We ran r2SCAN on a tellurium dopant on an iridium site in iridium pernitride (IrN2) (space group #14) (1 out of 16) and found that its theoretical energy gap between occupied and unoccupied states is 0.072 eV.

When H substituting for O (site 3 of 9) in Cu3Mo2O9 (space group P-1) (1 in 18) is calculated with HSE06, the theoretical energy gap between occupied and unoccupied states is 1.028 eV, the total spin moment per cell is 5 μ_B and the maximum local spin moment is 0.736 μ_B.